DFT results

| formula | system | theory | Cu–F bond length [Å] | d(Cu–OH2) [Å] |
|---|---|---|---|---|
| aqueous [CuF3(H2O)3] | octahedral, triplet | B3LYP-D4/C-PCM with no outer waters | 1.879 | 2.061 |